DFT results

Formula, Space group, System, Functional, Remark, Result
Ru5Rh, P-6m2, -, N12, -, average DOS within approximately ±0.4 eV of the Fermi level 0.942 states/eV per atom
(11-20) hexagonal MnPtGe surface, P-6m2, slab thickness = 4.2 Å, MS-B86bl, -, average DOS within approximately ±0.2 eV of the Fermi level 0.540 states/eV per atom; spin polarization near E_F -26.76 %; highest spin moment of any atom 3.994 μB
orthorhombic Ti3NbGe8, C222, -, hybrid DFT (HSE06), -, average DOS within approximately ±0.4 eV of the Fermi level 0.236 states/eV per atom
Ag2RuBr6, -, "neutral Ag vacancy defect in a sheet, 36-atom simulation cell", HSE12s, doubtful, electron affinity χ 6.74 eV
YHOS, P21/m, "(010) surface, 9.7 Å film", hybrid DFT (HSE06), -, E_surf 0.73 J/m2
(110) orthorhombic Sr2PtH6 surface, Cmce, slab thickness = 5.1 Å, TASK, -, electron affinity χ 0.76 eV
hexagonal Nb5Si3, -, "Na substitutional on Nb (8-fold site), 1 out of 20", DFT (r2SCAN), -, substitutional energy 3.06 eV
monoclinic HfTiV10, C2/m, -, AM05, doubtful: it includes the strain energy of another functional's geometry, formation energy from the elements 0.08 eV/atom
(001) orthorhombic IrAl2 surface, Cmcm, slab thickness = 23.1 Å, DFT-PBEsol, -, WF 4.27 eV
monoclinic Bi3Te4, C2/m, -, r2SCAN+D3(BJ), "doubtful: the k-mesh, or the interpolation on it, may be too coarse", unit-cell parameter a 7.820 angstrom; lattice parameter b 4.632 angstrom; unit-cell edge length c 13.60 angstrom
Ga7AlN6P2, Cm, "neutral Al-on-Ga antisite (site 6 of 7), 32-atom cell, from the pure elements", r2SCAN+SOC, doubtful: it includes the strain energy of another functional's geometry, E_f -1.19 eV
MgCdZn3Te5, Imm2, "(100) surface, 8.8 Å film", r2SCAN+SOC, doubtful: it includes the strain energy of another functional's geometry, E_surf 0.31 J/m2
Zr4S7Se, -, 2D slab, DFT (LDA), -, electron affinity χ 5.60 eV
orthorhombic Cs4Au3Ag, Pmm2, "neutral Au vacancy defect (site 3 of 3), 32-atom simulation cell, with respect to the elemental phases", N12, doubtful: it includes the strain energy of another functional's geometry, E_f 0.43 eV
In3Al2PSb4, R3m, "(11-20) surface, 8.8 Å film", DFT (r2SCAN), -, electron affinity χ 3.87 eV
(11-20) trigonal RbMgSbBr6 surface, P312, slab thickness = 10.6 Å, HSEsol, -, calculated lowest direct band-gap energy E_dir 3.620 eV
(100) monoclinic Y8RuCu2 surface, C2/m, slab thickness = 8.1 Å, WC, -, WF 2.34 eV
cubic HfRh3B, Pm-3m, "Sc substitutional on Hf, 1 out of 7", MACE-MPA-0+D3(BJ) (machine-learned potential), -, substitutional energy -0.09 eV
Ge, P-3m1, "Mo substituting for Ge, 1 in 36", hybrid DFT (HSE06), doubtful: it includes the strain energy of another functional's geometry, substitutional energy 2.77 eV
tetragonal PbTiO3, P4mm, -, HSEsol, -, calculated widest band gap in the vicinity of the Fermi level 2.909 eV; calculated energy gap between occupied and unoccupied states 2.909 eV
TaCo5Al4, P4/mmm, "(101) surface, 8.2 Å film", DFT (r2SCAN), -, average DOS within approximately ±0.2 eV of the Fermi level 0.456 states/eV per atom; spin polarization near E_F 21.90 %; highest spin moment of any atom 1.769 μB
HfCrP, -, "film with its surfaces parallel to the (001) planes, thickness ~8 Å, Fe replacing the outermost Hf atoms", mBEEF, doubtful, WF 4.57 eV
tetragonal Cs2SeF2Cl4, I4/mmm, "Br substitutional on Cl, 1 out of 16", DD-r2SCANH, -, calculated widest band gap in the vicinity of the Fermi level 5.076 eV; calculated energy gap between occupied and unoccupied states 5.076 eV
(10-11) rhombohedral AgCu8 surface, R-3, slab thickness = 7.6 Å, PET-MAD-S 1.6 (machine-learned potential), -, E_surf 1.84 J/m2